Calculated properties

YSrSb [I4/mmm, tetragonal], substitutional phosphorus on the antimony site, 10% P doping / revTPSS / density of states within about 0.4 eV of the Fermi level: 1.024 states/eV per atom
D019 PtCo3 [P63/mmc, hexagonal] / PBEsol / magnetic moment: 1.40 μB per atom